crystal, space group, case, method, theoretical electronic band gap [eV], lab value
L12 Ni3Mn, Pm-3m, on the lattice of Ni3Pd, DFT-HSE06, 0.00, "unstrained Ni3Mn (ordered fcc, Pm-3m): band gap = 0 eV (metallic, no gap)"
Li2BiSbO4, P2/m, -, HISS+SOC, 1.49, -
Rb4HI2Cl, Cmmm, -, DFT-r2SCAN, 3.57, -
Ge3SnC4, Pm, -, DFT-HSE06, 0.00, -
HfSn3S3Se5, P3m1, -, HSE03, 1.04, -
NbTiC2, Pmmn, -, DFT-PBEsol, 0.00, -
Hf3NbS8, P-3m1, -, rVV10, 0.00, -
SbRuO3, R3c, on the lattice of SbCrO3, SOGGA11, 0.00, -